{"formula": "In3Te4Br", "sg": "C2", "case": "light: sun, lifetime: 1, gap: HSE06, bands: semilocal", "xc": "HSE06, with r2SCAN's spin-orbit correction", "calculated cell absorber E_g [eV]": 1.40}
{"formula": "Y₂Si₃O₃N₄", "sg": "#113", "xc": "r2SCAN", "mean atomic volume [Å3/atom]": 11.8}
{"formula": "CaHfO", "sg": "#129", "xc": "r2SCAN", "calculated E_gap [eV]": 0.00}
{"formula": "Ta₇B₂", "sg": "#59", "xc": "r2SCAN", "theoretical density [g cm⁻³]": 15.83, "E_hull (compound itself excluded from the hull) [meV per atom]": 26, "cohesive energy per atom [eV/atom]": 7.95, "density of states at the Fermi level [per eV per atom]": 0.74}
{"formula": "GaAlTiO₅", "sg": "#13", "case": "no spin", "xc": "r2SCAN+U", "theoretical density [g cm⁻³]": 4.86}
{"formula": "LiLuScTaO₆", "sg": "#146", "xc": "r2SCAN", "elastic shear modulus [GPa]": 70, "elastic modulus (E) [GPa]": 179}
{"formula": "Mn₂AsTe", "sg": "#139", "xc": "r2SCAN", "formation energy per atom [eV/atom]": -0.44}
{"formula": "PtSi₂As₄", "sg": "#148", "xc": "r2SCAN+rVV10", "mean atomic volume [Å3/atom]": 20.8}